DFT results

1. Pd2PtAs6 (P21/c): r²SCAN+rVV10 formation enthalpy -0.44 eV/atom
2. YCoC (P42/mmc): DFT (r2SCAN) formation enthalpy -0.37 eV/atom
3. Ce7Ni2O16 (I41/amd): r²SCAN+U formation enthalpy -3.31 eV/atom
4. Nb2CoOsSn2 (No. 122): DFT-PBEsol formation enthalpy -0.16 eV/atom
5. Zr3CuBe5 (No. 189): MS2 formation enthalpy -0.18 eV/atom
6. NiIrO4 (No. 65): DFT (r2SCAN) formation enthalpy -0.96 eV/atom
7. KSbTe2 (Fd-3m): r²SCAN+rVV10 formation enthalpy -0.58 eV/atom
8. Nb2GaN (No. 63): DFT (r2SCAN) formation enthalpy -0.78 eV/atom
9. Ba3Sb2O8 (No. 166): DFT (r2SCAN) formation enthalpy -2.33 eV/atom
10. Mg4BeGa4 (No. 12): DFT (r2SCAN) formation enthalpy -0.11 eV/atom
11. Sn2Se3 (P21/m): r²SCAN+rVV10 formation enthalpy -0.42 eV/atom
12. TiAg6Al2 (No. 139): DFT (r2SCAN) formation enthalpy -0.12 eV/atom